GaInAsSb [Pmm2]
functional: PBE
volume per atom: 30.1 A^3/atom

hafnium zirconium oxide Hf3ZrO8 [Pmm2], (010) in-plane biaxial strain of -1.5%
functional: r²SCAN+rVV10
energy relative to the unstrained structure: 5.227 meV per atom
mean in-plane normal stress in the tension-positive convention: -5.174 GPa

PtNiCu3 intermetallic [P3m1]
functional: PBEsol
calculated band gap: 0.00 eV

tantalum tin lead sulfide Ta2SnPbS4 [P-6m2]
functional: PBEsol
cell parameter a: 3.305 angstrom
c: 35.22 angstrom
calculated density: 8.133 g/cm³
nearest-neighbor distance averaged over all atoms: 2.556 angstrom